DFT results

We ran PET-OMat-S (machine-learned potential) on Fe5PtNi6 (space group Cmmm, #65) and found that its ΔEf is -0.1 eV/atom.
We ran r²SCAN on Cs2K2HfS4 (space group C222) and found that its ΔEf is -1.5 eV/atom.
When LiGe2P3 (space group Cm, #8) is calculated with HSE (remark: doubtful: it includes the strain energy of another functional's geometry), the ΔEf is -0.1 eV/atom.
When RbKNaBi (space group P6_3mc, #186) is calculated with GGA-PBEsol, the ΔEf is -0.4 eV/atom.
When In2PAs (space group R-3m, #166) is calculated with r²SCAN, the ΔEf is -0.2 eV/atom.
When Lu5CuSe6S2 (space group R3m, #160) is calculated with PET-MAD-S 1.6 (machine-learned potential), the ΔEf is -1.9 eV/atom.
When In3AlAs4 (space group R-3m, #166) is calculated with HSE (remark: doubtful: it includes the strain energy of another functional's geometry), the ΔEf is -0.1 eV/atom.
We ran GGA-PBEsol on MnFe3Al4 (space group P4/mmm, #123) and found that its ΔEf is -0.3 eV/atom.
When Pd3Ni3Ge2Si2 (space group Cm, #8) is calculated with PET-OMat-S (machine-learned potential), the ΔEf is -0.4 eV/atom.
We ran PET-MAD-S 1.6 (machine-learned potential) on MgLaAgSn2 (space group I-4m2, #119) and found that its ΔEf is -0.5 eV/atom.
When PbGeBr4 (space group C2/m, #12) is calculated with optB88-vdW (remark: doubtful: it includes the strain energy of another functional's geometry), the ΔEf is -1.0 eV/atom.
As measured, LaPd (Cmcm) has a formation enthalpy of -150 kJ/mol (298 K, high temperature calorimetry). We ran HSE on LaPd (space group Cmcm, #63) and found that its ΔEf is -1.0 eV/atom.
We ran GGA-PBEsol on perovskite LuGaO3 and found that its ΔEf is -2.8 eV/atom.
We ran PET-OMAD-S+D3(BJ) (machine-learned potential) on C12H16HgN2S8 (space group C2/m) and found that its ΔEf is 0.0 eV/atom.
When Li2SiTe3 (space group Imm2, #44) is calculated with GGA-PBEsol, the ΔEf is -0.5 eV/atom.
When UPdSb (space group P63/mmc) is calculated with GGA-PBEsol, the ΔEf is -0.4 eV/atom.
When Hf2TiTe6 (space group C2/m, #12) is calculated with rev-vdW-DF2, the ΔEf is -0.8 eV/atom.
We ran HSE on Mo7Ni (space group P2/m, #10) (remark: doubtful: it includes the strain energy of another functional's geometry) and found that its ΔEf is 0.1 eV/atom.
We ran r²SCAN on Mn3NiAl4 (space group C2/m, #12) and found that its ΔEf is -0.4 eV/atom.
When Ni3AgInBi (space group P-6m2, #187) is calculated with HSE, the ΔEf is 0.3 eV/atom.
We ran MACE-MPA-0 (machine-learned potential) on FeCo5Ga2 (space group I4/mmm, #139) and found that its ΔEf is -0.1 eV/atom.
When Sb2AsTe (space group R-3m) is calculated with RPA@r2SCAN, the ΔEf is 0.1 eV/atom.
When LaPt4Ag (space group F-43m, #216) is calculated with DFT-LDA, the ΔEf is -0.7 eV/atom.
When CrMoP2 (space group P-6m2, #187) (ordered P-6m2 structure with 19% unlike-atom pairs) is calculated with OFR2 (remark: doubtful: it includes the strain energy of another functional's geometry), the ΔEf is -0.5 eV/atom.